{"formula": "Ti16Ta4Al8C11Cl", "sg": "R3m", "xc": "PBEsol", "density of states within about 0.4 eV of the Fermi level [states/eV per atom]": 0.375}
{"formula": "Ta₂CoAl₃", "sg": "P6₃/mmc, No. 194", "case": "neutral Co vacancy, 36-atom host supercell", "xc": "PBEsol", "density of states within about 0.4 eV of the Fermi level [states/eV per atom]": 0.706}
{"formula": "TiAg₃Zn₁₂", "sg": "P4/mmm, No. 123", "xc": "HSE06", "density of states within about 0.4 eV of the Fermi level [states/eV per atom]": 0.246}
{"formula": "Cr₂GaC MAX phase", "case": "Zr dopant on a Ga site, substituted fraction x = 1/8", "xc": "PBEsol", "density of states within about 0.4 eV of the Fermi level [states/eV per atom]": 0.841}
{"formula": "Hf₃Ir₅B₂", "sg": "P4/mbm, No. 127", "case": "Co dopant on an Ir site (4-fold site), substituted fraction x = 1/20", "xc": "PBEsol", "density of states within about 0.4 eV of the Fermi level [states/eV per atom]": 0.333}
{"formula": "Ca₂₀PbSb₁₁", "sg": "Amm2, No. 38", "xc": "LDA", "density of states within about 0.4 eV of the Fermi level [states/eV per atom]": 0.324}
{"formula": "SrMgSc₂Au₄", "sg": "R3̄m, No. 166", "case": "Hf dopant on a Sc site, substituted fraction x = 1/8", "xc": "HSE12s", "density of states within about 0.4 eV of the Fermi level [states/eV per atom]": 0.508}
{"formula": "TaWMoP₃", "sg": "R3, No. 146", "case": "Hf dopant on a W site, substituted fraction x = 1/4", "xc": "PBEsol", "density of states within about 0.4 eV of the Fermi level [states/eV per atom]": 0.416}
{"formula": "TiIr₂RhAl₄", "sg": "R3̄m, No. 166", "xc": "HSE06", "remark": "not the ground state; doubtful: the run may have ended in a false, metastable or unconverged electronic or spin state", "density of states within about 0.4 eV of the Fermi level [states/eV per atom]": 0.278, "spin polarisation near the Fermi level [%]": 54.23, "largest spin moment on one atom [μB]": 1.202}
{"formula": "La₂ScPd₄Sb₃", "sg": "P4̄m2, No. 115", "case": "Ag dopant on a Pd site (site 2 of 3), 12.5% Ag substitution", "xc": "MGGAC", "density of states within about 0.4 eV of the Fermi level [states/eV per atom]": 0.459}
{"formula": "YbCd", "sg": "Pm-3m", "case": "Pb substituting for Cd, 1 in 16", "xc": "r2SCAN", "remark": "doubtful", "density of states within about 0.4 eV of the Fermi level [states/eV per atom]": 5.508}
{"formula": "FeAl6", "sg": "Cmcm", "case": "Ta substituting for Al (site 2 of 3), 1 in 24", "xc": "vdW-DF-C09", "density of states within about 0.4 eV of the Fermi level [states/eV per atom]": 0.358}
{"formula": "Hf₃V₈Mo", "sg": "Cm, No. 8", "xc": "r2SCAN+SOC", "density of states within about 0.4 eV of the Fermi level [states/eV per atom]": 1.556}
{"formula": "SrRuP", "sg": "P4/nmm, No. 129", "xc": "r2SCAN", "density of states within about 0.4 eV of the Fermi level [states/eV per atom]": 0.492}
{"formula": "Sr₃Pd₂Al₉", "sg": "Immm, No. 71", "case": "Sn dopant on an Al site (4-fold site), 5.56% Sn substitution", "xc": "LDA", "density of states within about 0.4 eV of the Fermi level [states/eV per atom]": 0.408}
{"formula": "Nb₂GaC", "sg": "R3̄m, No. 166", "case": "neutral Nb on the Ga site, 28-atom host supercell", "xc": "HSE06", "density of states within about 0.4 eV of the Fermi level [states/eV per atom]": 0.326}